r2SCAN+U predicts that FeNi2SbO6 (space group R3) has a ΔHf of -1.50 eV/atom.
r2SCAN+rVV10 predicts that Sc4SbS2 (space group Cmcm) has a ΔHf of -1.61 eV/atom.
r2SCAN meta-GGA predicts that Ag4SnSe5 (space group I4/m) has a ΔHf of -0.19 eV/atom.
HSE06 hybrid DFT gives V4Nb4SnBa7O24 (space group C2) a ΔHf of -2.87 eV/atom.